DFT results

DFT-PBEsol run on BaAg2Zn2 (I4/mmm), gallium dopant on a zinc site, sublattice concentration 1/10 finished: near-Fermi-level density of states (DOS, window half-width ≈ 0.4 eV) = 0.509 states/eV per atom
r2SCAN+D3(BJ)-ATM+SOC run on Sr2Pd3AgBi4 (P-4m2), neutral palladium vacancy defect (5-fold site), 30-site supercell finished: near-Fermi-level density of states (DOS, window half-width ≈ 0.4 eV) = 0.451 states/eV per atom